Simulation summary

r²SCAN run on CoSi2 [Fm-3m, no. 225], substitutional Al on the Si site (Al_Si) (remark: not checked against measurements) finished: formation energy relative to that of Al's most stable site (extreme Co-rich limit, where a native defect costs no energy) = 0.00 eV, formation energy relative to that of Al's most stable site (extreme Si-rich limit, where a native defect costs no energy) = 0.00 eV, formation energy relative to that of Al's most stable site (chemical potentials midway between their two extremes) = 0.00 eV
HSE06+rVV10 on r2SCAN+rVV10 geometries run on lone scandium atom on a free-standing one-layer 1T-PtSe2 membrane with one missing Se atom in the top face (remark: the same calculation in r2SCAN+rVV10 missed its lab check) finished: energy relative to the free atom (at the transition state for passing through) = -4.90 eV, energy relative to an adatom on the pristine sheet (at the transition state for passing through) = -0.64 eV